Simulation summary

According to DFT-r2SCAN, In substituting for W in NbWSe2Te2 (space group P3m1) (1 in 4) has a density of states within about 0.4 eV of the Fermi level of 0.654 states/eV per atom. At the optB88-vdW level, rock-salt zirconium carbide(001) (film 4.7 angstroms in thickness) (remark: doubtful) shows a work function of 3.34 eV. In experiments on ZrC (Fm-3m), the work function is 3.9 eV. At the PBE+D3(BJ) level, a freestanding sheet of 3R-niobium diselenide (space group R3m) (4 ML) shows a density of states within about 0.2 eV of the Fermi level of 0.876 states/eV per atom. According to DFT-r2SCAN, a neutral Vac_Sn center in tetragonal SnGe₇ (space group I4̄2m) (32-atom simulation cell, Sn-rich chemical potentials) (remark: doubtful: it includes the strain energy of another functional's geometry) has a formation energy of 3.22 eV. According to DFT-PBEsol, the (110) surface of AlN (space group F-43m) (13.9 Å film) has an ionization energy of 5.69 eV. Experiment gives AlN (P63mc) an ionisation energy of 9.5 eV (air-exposed epitaxial film, unchanged after sputter and anneal, synchrotron ARUPS). According to vdW-DF-cx, tetragonal InGaBi₂ (space group P4̄m2) (remark: doubtful) has a density of states within about 0.2 eV of the Fermi level of 0.246 states/eV per atom. According to DFT-PBE, trigonal Al₂Cu(0001) (space group P3̄m1) (film 18.7 angstroms in thickness) has a work function of 4.22 eV. According to r²SCAN+D4, monoclinic InGa₂AlO₆ (space group Cm) (remark: doubtful: it includes the strain energy of another functional's geometry) has a formation energy of -2.37 eV/atom. At the DFT-PBEsol level, alpha-tin(111) (11.3 Å film with H-terminated surfaces) shows a surface energy relative to the bulk and H2 molecules of 0.391 J/m². At the DFT-PBEsol level, trigonal Ga₂InAsSb₂ (space group P3m1) shows a lattice constant a of 4.315 Å and a lattice constant c of 10.63 Å. At the DFT (LDA) level, a neutral Vac_Zr center (site 1 of 2) in orthorhombic HfZr₃O₈ (space group Amm2) (supercell of 24 atoms) shows a net spin moment of the cell of 0.002 μB and a largest spin moment on one atom of 0.001 μB. At the DFT-PBEsol level, N substituting for O (site 1 of 5) in K2TaNbO6 (space group C2) (1 in 18) shows a lattice constant a of 8.037 Å, a lattice constant b of 7.999 Å, a lattice constant c of 3.995 Å, a mean distance from the doped site to its 2 nearest neighbours of 2.022 Å and a change in volume per atom of 0.884 %.